Computed values

Task: estimate the HSE06 result for a Ga atom (bonded to 4 N at 1.94 to 1.96 Å; 3.4 Å from the defect's centre; 1.6 Å into the GaN from the interface at the N face (000-1) of GaN) at interstitial H (charge +1; 2.8 Å into the GaN from the interface at the N face (000-1) of GaN) in a stack of pseudomorphic Al₀.₂₅Ga₀.₇₅N/GaN(0001) (remark: one small model of the interface; the alloy is an ordered stand-in).
Answer: intrinsic-atomic-orbital (IAO) charge of Ga (ground state) 0.86 e